gaseous Ge(NH2)2, name: diamidogermanium | ωB97M-V//ωB97X-D3(BJ) (remark: not checked against measurements) | adiabatic ionization potential: 8.68 eV
gaseous RhCl3, name: rhodium trichloride | B2GP-PLYP-D3(BJ)//ωB97X-D3(BJ) (remark: not checked against measurements; a ground state's spin is unsure) | adiabatic ionization potential: 9.77 eV | electron affinity (adiabatic): 3.95 eV